PBEsol predicts that In8PAs7 (space group R3m) has a C44 of 23.71 GPa, a VRH Poisson's ratio of 0.295, an empirically estimated Vickers hardness of 4.072 GPa, a vL (polycrystal) of 4.109 km s⁻¹, a transverse wave speed cT in a polycrystalline solid of 2.215 km s⁻¹ and a Debye temperature from elastic constants of 242.9 K.

SevenNet-0 (machine-learned potential) predicts that hexagonal Ba1 C1 F2 Mg1 O3 (space group P6_3/m) has a C44 of 25.75 GPa, a VRH Poisson's ratio of 0.317, a vL (polycrystal) of 4.541 km s⁻¹, a transverse wave speed cT in a polycrystalline solid of 2.351 km s⁻¹ and a Debye temperature from elastic constants of 331.6 K.

SevenNet-l3i5+D3(BJ) (machine-learned potential) gives tetragonal Na2 O4 P1 Tl1 (space group I-42m) a C44 of 14.03 GPa, a VRH Poisson's ratio of 0.352, a vL (polycrystal) of 3.967 km s⁻¹, a transverse wave speed cT in a polycrystalline solid of 1.894 km s⁻¹ and a Debye temperature from elastic constants of 259.0 K.

HSE12s predicts that cubic Ag1 Ca2 Ga1 (space group Fm-3m) has a C44 of 33.12 GPa, a VRH Poisson's ratio of 0.255, a vL (polycrystal) of 3.982 km s⁻¹, a transverse wave speed cT in a polycrystalline solid of 2.283 km s⁻¹ and a Debye temperature from elastic constants of 255.5 K.

MACE-MPA-0 (machine-learned potential) predicts that tetragonal Ti1 W4 (space group I4/m) has a C44 of 100.2 GPa, a VRH Poisson's ratio of 0.324, a vL (polycrystal) of 5.269 km s⁻¹, a transverse wave speed cT in a polycrystalline solid of 2.687 km s⁻¹ and a Debye temperature from elastic constants of 355.1 K.

MACE-MPA-0 (machine-learned potential) gives tetragonal Ga1 Ni1 Ta1 (space group I4mm) a C44 of 114.4 GPa, a VRH Poisson's ratio of 0.315, a vL (polycrystal) of 4.934 km s⁻¹, a transverse wave speed cT in a polycrystalline solid of 2.563 km s⁻¹ and a Debye temperature from elastic constants of 352.4 K.

PBEsol gives SrYPt2Zn2 (space group P-3m1) a C44 of 25.91 GPa, a VRH Poisson's ratio of 0.364, a vL (polycrystal) of 3.395 km s⁻¹, a transverse wave speed cT in a polycrystalline solid of 1.571 km s⁻¹ and a Debye temperature from elastic constants of 190.5 K.

PET-MAD-S 1.6 (machine-learned potential) predicts that rhombohedral N1 Sn1 Zr2 (space group R-3m) has a C44 of 55.57 GPa, a VRH Poisson's ratio of 0.317, a vL (polycrystal) of 5.137 km s⁻¹, a transverse wave speed cT in a polycrystalline solid of 2.657 km s⁻¹ and a Debye temperature from elastic constants of 341.4 K.